compound; system; theory; remark; result
a-InGaZnO4; "In atom (bonded to 5 O; to 6 O without the defect; 2.09 Å from the defect) at an O vacancy (charge 0; the missing O was bonded to 3 In and 1 Ga; nearest metals In at 1.5 Å, In at 2.1 Å, Ga at 2.5 Å, In at 2.8 Å and Ga at 3.5 Å)"; r2SCAN meta-GGA; "not checked against measurements; a learned potential made the glass; with the core hole its sign may differ"; "initial-state In 1s core-level shift (CLS) from the mean In binding energy in the defect-free film 0.04 eV; In 1s BE shift (initial state only, same atom, defective minus pristine) 0.35 eV"
antiphase boundary on (1 1 0) with displacement vector 1/2[1 -1 0] in L12 Al3Lu; -; RPBE; not checked against measurements; anti-phase boundary energy 0.546 J/m^2
dissociative ionization of gaseous C2H5 by electron impact to give rearranged CH3CH⁺, neutral H and 2 outgoing electrons; parent molecule: ethyl radical; CCSD(T)//ωB97X-D3(BJ); not checked against measurements; 0 K thermochemical limit for the reaction 11.96 eV
P42/nmc HfO2 containing 6.25 cation% La, 6.25 cation% Gd and compensating vacancies on 3.12% of O sites; stress-free, one quasi-random Hf28La2Gd2O62 cell; r2SCAN+rVV10; "this method missed its lab check; the tetragonal cell is distorted, and is tetragonal only on average"; total energy difference with respect to the polar Pca2_1 polymorph -16.6 meV per formula unit
Fe + Co system (two neutral atoms in free space); lowest electronic state found, head-on collision, by centre-of-mass energy; scalar-relativistic Hartree-Fock; not checked against measurements; closest-approach distance at 3000 eV 0.3651 Å
amorphous In-Zn oxide (In:Zn = 1:3); "O atom (bonded to 1 In and 3 Zn; 2.91 Å from the defect) at interstitial H (charge -1; as H on metal; nearest metals Zn at 1.7 Å, Zn at 1.7 Å, Zn at 2.6 Å, Zn at 2.6 Å and Zn at 2.7 Å)"; r2SCAN meta-GGA; "not checked against measurements; a learned potential made the glass; usually not the lowest form at this charge; without the cell's charged background, about 0.2 eV higher per unit of positive charge; with the core hole its sign may differ"; "initial-state O 1s core-level shift (CLS) from the mean O binding energy in the defect-free film -0.28 eV; O 1s BE shift (initial state only, same atom, defective minus pristine) -0.35 eV"
gaseous Mo(cod)(CO)3; name: tricarbonyl(1,5-cyclooctadiene)molybdenum; ωB97M-V//ωB97X-D3(BJ); -; "energy of the relaxed cation relative to the cation at the neutral geometry -0.30 eV; energy of the relaxed anion relative to the anion at the neutral geometry -0.19 eV"
Hf0.5Zr0.5O2 with the monoclinic P21/c structure, Sr acceptors on 6.25% of the cation sublattice, O-site vacancies (3.12%) providing charge compensation; clamped to the polar phase's (001) plane at -2% biaxial strain, in its own lowest orientation, one quasi-random Hf15Zr15Sr2O62 cell; DFT-LDA; not checked against measurements; "pseudocubic lattice parameter, shortest axis 4.902 Å; second-longest pseudocubic lattice parameter 5.115 Å; max(apc, bpc, cpc) 5.321 Å"